Simulation summary

the reaction Cu(CH3N(CH2)CH2CH(CH3)O)* → Cu* + CH3N(CH2)CH2CH(CH3)O* on Al/Cu-terminated θ-CuAl2(101); rev-vdW-DF2 (remark: an earlier saddle may be higher); transition-state Cu–O bond length for the bond being broken: 3.07 angstrom; TS imaginary mode frequency with a frozen slab (absolute value): 64 cm⁻¹; net charge on the adsorbate at the saddle point (Bader partitioning): -2.79 e; ΔZPE‡ (forward): -0.03 eV